Simulation summary

When the (221) surface plane of Cu5Al3 (Cmmm) is calculated with r2SCAN, the surface energy per unit area is 1.36 J m⁻².

We ran HSE06 on Rb8Li8Mg7CrO16 (P1) and found that its calculated electronic band gap is 2.50 eV.

We ran r2SCAN on the (110) surface plane of Ni2CuIn (Fm-3m) (spin polarization neglected) and found that its surface energy per unit area is 1.47 J m⁻².

When In8Te12Se3 (C2/c) is calculated with HSE06, the calculated direct band gap is 1.63 eV and the calculated electronic band gap E_g with SOC included is 1.52 eV.

When the (010) surface plane of Sn16O31S (Fmm2) is calculated with r2SCAN, the surface energy per unit area is 1.15 J m⁻².

We ran r2SCAN+U on ZnFeCrO4 (Imma) and found that its magnetic moment is 0.29 μB/atom.

When NiTeO4 (P2_1/c) is calculated with r2SCAN, the V/N is 10.9 Å^3/atom.

When Ag8Hg16In7RhSe32 (P1) is calculated with r2SCAN+rVV10, the calculated electronic band gap is 0.00 eV.